Calculated properties

Sr2Zn3Al4Si in P-4m2, neutral Al vacancy (site 1 of 3), 30-atom cell
functional: r²SCAN
mean radial displacement of the defect's first coordination shell (positive outward): -0.047 angstrom
largest atomic shift in the host crystal: 0.103 angstrom

MgGaAlO4 (magnesium gallium aluminum oxide) in C2/m, neutral oxygen vacancy (next to 3 Ga and 2 Mg), 42-atom host supercell
functional: r²SCAN
mean radial displacement of the defect's first coordination shell (positive outward): -0.018 angstrom
largest atomic shift in the host crystal: 0.262 angstrom

W2Mo3AlN6 (tungsten molybdenum aluminum nitride) in P3m1, neutral tungsten vacancy (site 1 of 2), 48-atom host supercell
functional: r²SCAN
mean radial displacement of the defect's first coordination shell (positive outward): 0.072 angstrom
largest atomic shift in the host crystal: 0.407 angstrom

Hf2RuAl3 in R-3m, neutral Al-on-Ru antisite, 24-atom cell
functional: r²SCAN
mean radial displacement of the defect's first coordination shell (positive outward): 0.068 angstrom
largest atomic shift in the host crystal: 0.072 angstrom

InGa5P2As4 in Cm, neutral gallium-on-arsenic antisite defect (site 2 of 4), 36-atom host supercell
functional: r²SCAN
mean radial displacement of the defect's first coordination shell (positive outward): -0.027 angstrom
largest atomic shift in the host crystal: 0.261 angstrom

In5GaSb6 in P1, neutral Ga-on-Sb antisite (site 1 of 3), 36-atom cell
functional: r²SCAN
mean radial displacement of the defect's first coordination shell (positive outward): -0.188 angstrom
largest atomic shift in the host crystal: 0.213 angstrom

Sr3Pt8Zn in Cm, neutral Pt vacancy (site 1 of 4), 36-atom cell
functional: r²SCAN
mean radial displacement of the defect's first coordination shell (positive outward): 0.118 angstrom

Sr2Pt3PdSi4 (strontium platinum palladium silicide) in P-4m2, neutral palladium-on-silicon antisite defect (site 1 of 3), 30-atom host supercell
functional: r²SCAN
mean radial displacement of the defect's first coordination shell (positive outward): 0.173 angstrom
largest atomic shift in the host crystal: 0.175 angstrom

Ta3Nb2 intermetallic in I4/mmm, neutral niobium-on-tantalum antisite defect (next to 8 Nb), 25-atom host supercell
functional: r²SCAN
mean radial displacement of the defect's first coordination shell (positive outward): -0.009 angstrom
largest atomic shift in the host crystal: 0.021 angstrom

Sn4GeSi7 in Cm, neutral Si vacancy (site 2 of 7), 36-atom cell
functional: r²SCAN
remark: doubtful: a label or description may not fit the structure that was computed
mean radial displacement of the defect's first coordination shell (positive outward): -0.484 angstrom

HfTa2Nb2C5 (hafnium tantalum niobium carbide) in C2/m, neutral hafnium-on-tantalum antisite defect, 30-atom host supercell
functional: r²SCAN
mean radial displacement of the defect's first coordination shell (positive outward): 0.033 angstrom
largest atomic shift in the host crystal: 0.036 angstrom

Ti4N in Cmmm, neutral Ti vacancy (14-fold site), 30-atom cell
functional: r²SCAN
mean radial displacement of the defect's first coordination shell (positive outward): 0.169 angstrom
largest atomic shift in the host crystal: 0.169 angstrom

ZrMoSeTe3 in P3m1, neutral molybdenum-on-zirconium antisite defect, 24-atom host supercell
functional: r2SCAN+rVV10
mean radial displacement of the defect's first coordination shell (positive outward): -0.112 angstrom
largest atomic shift in the host crystal: 0.146 angstrom

Ge2SSe in P3m1, neutral germanium vacancy (site 5 of 6), 48-atom host supercell
functional: PBEsol
mean radial displacement of the defect's first coordination shell (positive outward): -0.009 angstrom
largest atomic shift in the host crystal: 0.353 angstrom

Y3Sc4InN8 (yttrium scandium indium nitride) in R3m, neutral nitrogen vacancy (site 4 of 8), 48-atom host supercell
functional: r²SCAN
mean radial displacement of the defect's first coordination shell (positive outward): 0.102 angstrom
largest atomic shift in the host crystal: 0.130 angstrom

Au2Ni3Sn2 intermetallic in R-3m, neutral nickel vacancy (14-fold site), 28-atom host supercell
functional: r²SCAN
mean radial displacement of the defect's first coordination shell (positive outward): -0.008 angstrom
largest atomic shift in the host crystal: 0.112 angstrom

CsMnBr3 (cesium manganese bromide) in P63/mmc, neutral bromine vacancy, 30-atom host supercell
functional: r²SCAN
remark: not the ground state
mean radial displacement of the defect's first coordination shell (positive outward): 0.310 angstrom
largest atomic shift in the host crystal: 0.313 angstrom

Lu5Ga3O (lutetium gallium oxide) in Fmmm, neutral gallium vacancy (9-fold site), 36-atom host supercell
functional: r²SCAN
mean radial displacement of the defect's first coordination shell (positive outward): 0.018 angstrom
largest atomic shift in the host crystal: 0.073 angstrom

GaAl2BAs4 in R3m, neutral aluminum-on-arsenic antisite defect (next to 1 Al and 3 B), 32-atom host supercell
functional: r²SCAN
mean radial displacement of the defect's first coordination shell (positive outward): 0.055 angstrom
largest atomic shift in the host crystal: 0.070 angstrom

NbW3MoC5 (niobium tungsten molybdenum carbide) in P3m1, neutral carbon vacancy (site 2 of 5), 40-atom host supercell
functional: r²SCAN
mean radial displacement of the defect's first coordination shell (positive outward): 0.026 angstrom
largest atomic shift in the host crystal: 0.053 angstrom

Ca2Ag3Ga4Al intermetallic in P-4m2, neutral silver vacancy (8-fold site), 30-atom host supercell
functional: r²SCAN
mean radial displacement of the defect's first coordination shell (positive outward): -0.099 angstrom
largest atomic shift in the host crystal: 0.227 angstrom

Hf3CrAl2C2 in P3m1, neutral Al vacancy (12-fold site), 32-atom cell
functional: r²SCAN
mean radial displacement of the defect's first coordination shell (positive outward): -0.004 angstrom
largest atomic shift in the host crystal: 0.123 angstrom

La2Pt4Zn3Al intermetallic in P-4m2, neutral lanthanum-on-platinum antisite defect (site 2 of 3), 30-atom host supercell
functional: r²SCAN
mean radial displacement of the defect's first coordination shell (positive outward): 0.270 angstrom
largest atomic shift in the host crystal: 0.330 angstrom

TiNi5Cu2 intermetallic in I4/mmm, neutral copper vacancy, 32-atom host supercell
functional: r²SCAN
mean radial displacement of the defect's first coordination shell (positive outward): -0.027 angstrom
largest atomic shift in the host crystal: 0.037 angstrom

Ba2Ag3ZnAl4 intermetallic in P-4m2, neutral aluminum vacancy (site 1 of 3), 30-atom host supercell
functional: r²SCAN
mean radial displacement of the defect's first coordination shell (positive outward): 0.059 angstrom
largest atomic shift in the host crystal: 0.232 angstrom

CsRbC2 (cesium rubidium carbide) in Pnma, neutral cesium vacancy, 32-atom host supercell
functional: r²SCAN
mean radial displacement of the defect's first coordination shell (positive outward): 0.294 angstrom
largest atomic shift in the host crystal: 0.417 angstrom

Mo3VS3Te5 in P1, neutral tellurium vacancy (site 4 of 5), 24-atom host supercell
functional: r2SCAN+rVV10
mean radial displacement of the defect's first coordination shell (positive outward): 0.101 angstrom
largest atomic shift in the host crystal: 0.503 angstrom

Mg3Y3IrCuZn in P3, neutral Mg vacancy, 27-atom cell
functional: r²SCAN
mean radial displacement of the defect's first coordination shell (positive outward): -0.009 angstrom
largest atomic shift in the host crystal: 0.187 angstrom

W3MoGeSi7 in Imm2, neutral germanium-on-silicon antisite defect (site 2 of 5), 36-atom host supercell
functional: r²SCAN
mean radial displacement of the defect's first coordination shell (positive outward): 0.025 angstrom
largest atomic shift in the host crystal: 0.031 angstrom

RuCuAl4 intermetallic in P4/mmm, neutral ruthenium-on-aluminum antisite defect, 24-atom host supercell
functional: r²SCAN
mean radial displacement of the defect's first coordination shell (positive outward): -0.012 angstrom
largest atomic shift in the host crystal: 0.258 angstrom

Nb3Mn5Co3Al intermetallic in P3m1, neutral niobium vacancy (next to 3 Al, 6 Co, 6 Mn and 1 Nb), 36-atom host supercell
functional: r²SCAN
remark: doubtful
mean radial displacement of the defect's first coordination shell (positive outward): -0.015 angstrom
largest atomic shift in the host crystal: 0.213 angstrom

WSSe in Pm, neutral W vacancy (next to 2 S and 4 Se), 24-atom cell
functional: r2SCAN+D3(BJ)
mean radial displacement of the defect's first coordination shell (positive outward): -0.007 angstrom
largest atomic shift in the host crystal: 0.505 angstrom